Calculated properties

rhombohedral Al6CuZnBa2 (#166); r2SCAN; density: 4.046 g/cm³; mean distance to the nearest neighbour: 2.730 Å; lattice constant a: 6.721 Å; lattice constant c: 17.80 Å; mean distance from the Zn site to its 6 nearest neighbours: 2.512 Å
A15 AlMo3 (#223); r2SCAN; density: 8.624 g/cm³; mean distance to the nearest neighbour: 2.548 Å; lattice constant a: 4.949 Å; mean distance from Al to its 12 nearest neighbours: 2.767 Å [measured: density 8.619 g/cm³ (X-ray), a = 4.95 Å (A15)]
tetragonal Zn5LiNi (#123); r2SCAN; density: 6.580 g/cm³; mean distance to the nearest neighbour: 2.493 Å; lattice constant a: 4.200 Å; lattice constant c: 5.616 Å; mean distance from the Li site to its 12 nearest neighbours: 2.733 Å
monoclinic Sr3BaAsSe2I (#6); HSE06; density: 4.572 g/cm³; mean distance to the nearest neighbour: 3.156 Å; lattice constant a: 7.922 Å; lattice constant b: 4.603 Å; lattice constant c: 7.988 Å; β of the conventional cell: 108.6 °
Ba2Ca2SiGeS8 (Pm); r2SCAN; density: 3.333 g/cm³; mean distance to the nearest neighbour: 2.389 Å; lattice constant a: 6.598 Å; lattice constant b: 6.732 Å; lattice constant c: 8.388 Å; β of the conventional cell: 107.8 °
orthorhombic PbGe5SiC (#25); r2SCAN; density: 6.009 g/cm³; mean distance to the nearest neighbour: 2.244 Å; lattice constant a: 3.883 Å; lattice constant b: 7.902 Å; lattice constant c: 5.498 Å; mean distance from Si to its 4 nearest neighbours: 2.491 Å
CaPt2Zn3 (P6/mmm); r2SCAN; density: 9.997 g/cm³; mean distance to the nearest neighbour: 2.681 Å; lattice constant a: 5.369 Å; lattice constant c: 4.168 Å; mean distance from the Ca site to its 18 nearest neighbours: 3.299 Å
TaNb5N6 (P-62m); r2SCAN; density: 9.481 g/cm³; mean distance to the nearest neighbour: 2.201 Å; lattice constant a: 5.138 Å; lattice constant c: 5.588 Å; mean distance from Nb to its 6 nearest neighbours: 2.214 Å; mean distance from Ta to its 6 nearest neighbours: 2.193 Å
triclinic GaAlIn2Te6 (#1); PBEsol; density: 5.508 g/cm³; mean distance to the nearest neighbour: 2.642 Å; lattice constant a: 7.378 Å; lattice constant b: 7.378 Å; lattice constant c: 7.426 Å; mean distance from the Te site to its first shell of neighbours: 2.730 Å
ClF3 (Cmc21); rVV10; density: 2.607 g/cm³; mean distance to the nearest neighbour: 1.738 Å; lattice constant a: 5.316 Å; lattice constant b: 7.292 Å; lattice constant c: 6.075 Å; mean distance from the Cl site to its 2 nearest neighbours: 1.696 Å [measured: ClF3 (solid, Pnma): density 2.53 g/cm³ (153 K)]
Ag3TaS2Te2 (C2); PBEsol; density: 6.547 g/cm³; mean distance to the nearest neighbour: 2.441 Å; lattice constant a: 13.05 Å; lattice constant b: 5.942 Å; lattice constant c: 5.961 Å; β of the conventional cell: 115.3 °
cubic PtNi3N (#221); r2SCAN; density: 11.99 g/cm³; mean distance to the nearest neighbour: 2.038 Å; lattice constant a: 3.764 Å; mean distance from the Ni site to its 2 nearest neighbours: 1.882 Å
cubic InHf3N4 (#221); r2SCAN; density: 12.30 g/cm³; mean distance to the nearest neighbour: 2.284 Å; lattice constant a: 4.568 Å; mean distance from Hf to its 6 nearest neighbours: 2.284 Å; mean distance from In to its 6 nearest neighbours: 2.284 Å
LaSn2Ge2 (P-3m1); r2SCAN; density: 6.448 g/cm³; mean distance to the nearest neighbour: 2.838 Å; lattice constant a: 4.843 Å; lattice constant c: 6.612 Å; mean distance from the Sn site to its 4 nearest neighbours: 2.816 Å
tetragonal RuCs2BrCl5 (#107); r2SCAN; density: 3.697 g/cm³; mean distance to the nearest neighbour: 2.657 Å; lattice constant a: 7.377 Å; lattice constant c: 10.30 Å; mean distance from Br to its nearest neighbour: 2.499 Å; mean distance from Cl to its nearest neighbour: 2.344 Å
rhombohedral CuPd3Ca2 (#166); r2SCAN; density: 7.040 g/cm³; mean distance to the nearest neighbour: 2.753 Å; lattice constant a: 5.505 Å; lattice constant c: 12.48 Å; mean distance from the Cu site to its 6 nearest neighbours: 2.618 Å